Y$_{2}$TaNbSi$_{2}$ [P$\bar{4}$m2] by SCAN → formation energy -0.66 eV per atom
C2CdN2Se2 [P21/c] by PET-MAD-S 1.6+D3(BJ) (machine-learned potential) → formation energy 0.18 eV per atom
Zn$_{2}$Hg$_{2}$STe$_{3}$ [P3m1] by TM → formation energy -0.22 eV per atom
BiSF [P6$_{3}$mc] by rSCAN (remark: doubtful: it includes the strain energy of another functional's geometry) → formation energy -1.36 eV per atom